At the DFT-HSE06 level, Fe_In (site 3 of 6) in In3PAs2 [Pm] (dopant: Fe, 4.17%) shows a net μ_spin per cell of 3 Bohr magnetons and a maximum site-projected spin moment of 3.343 Bohr magnetons.

At the rVV10 level, a neutral Li interstitial in BSF [Amm2] (24-atom cell) (remark: doubtful) shows a net μ_spin per cell of 0.084 Bohr magnetons and a maximum site-projected spin moment of 0.005 Bohr magnetons.

At the LAK level, Na_Y in YVO4 [C2/c] (substituted fraction x = 1/4) (remark: doubtful: the moment doesn't fit the electron count, so bands are partly filled on this k-mesh) shows a net μ_spin per cell of 0.640 Bohr magnetons and a maximum site-projected spin moment of 0.132 Bohr magnetons.

At the DFT (LDA) level, neutral V_Ga (site 2 of 5) in Ga5AlP5Sb [Pmm2] (24-atom host supercell) (remark: doubtful) shows a net μ_spin per cell of 0.001 Bohr magnetons and a maximum site-projected spin moment of 0.000 Bohr magnetons.

According to DFT-PBEsol, Pb_Cu in Cu2CoSnS4 [I-42m] (substituted fraction x = 1/8) (remark: doubtful) has a net μ_spin per cell of 0.003 Bohr magnetons and a maximum site-projected spin moment of 1.709 Bohr magnetons.

At the DFT (LDA) level, neutral V_Al in AlNbO4 [P2/c] (48-atom host supercell) shows a net μ_spin per cell of 3 Bohr magnetons and a maximum site-projected spin moment of 0.402 Bohr magnetons.

According to DFT-HSE06, a neutral Sn interstitial in TiSnPt2S8 [P3m1] (36-atom cell) (remark: doubtful: the k-mesh, or the interpolation on it, may be too coarse) has a net μ_spin per cell of 0.500 Bohr magnetons.

According to r²SCAN+D4, Te_Br (site 2 of 2) in Cs4HClBr2 [P2/m] (substituted fraction x = 1/8) has a net μ_spin per cell of 1 Bohr magnetons and a maximum site-projected spin moment of 0.770 Bohr magnetons.

According to DFT-PBEsol, Rb_Sr in Sr2SnO4 [Cmce] (substituted fraction x = 1/8) has a net μ_spin per cell of 1 Bohr magnetons and a maximum site-projected spin moment of 0.438 Bohr magnetons.

According to DFT-PBEsol, Al_Si in gittinsite (CaZrSi2O7) (substituted fraction x = 1/6) has a net μ_spin per cell of 1 Bohr magnetons and a maximum site-projected spin moment of 0.210 Bohr magnetons.

At the PBEsol+U level, Ca_In in 3R-CuInO2 (substituted fraction x = 1/7) (remark: doubtful: a missing or small moment may come from starting with too little spin, or none) shows a net μ_spin per cell of 0.000 Bohr magnetons and a maximum site-projected spin moment of 0.000 Bohr magnetons.

At the r²SCAN+rVV10 level, Pb substituting for Sc (site 2 of 4) in Sr3Sc4O9 [R3] (1 in 8) shows a net μ_spin per cell of 1 Bohr magnetons and a maximum site-projected spin moment of 0.169 Bohr magnetons.